Computed values

Crystal; Space group; Functional; Result
titanium sulfide TiS; P-6m2, no. 187; DFT-r2SCAN; "mean Li half-cell voltage on discharge to 0.05 V 0.62 V; specific capacity for lithium down to 0.05 V 671 mAh/g; relative volume change upon reaction with lithium down to 0.05 V 113 %"
ABW-type RbAlSiO4; -; PBE0; ΔH_f -2.91 eV/atom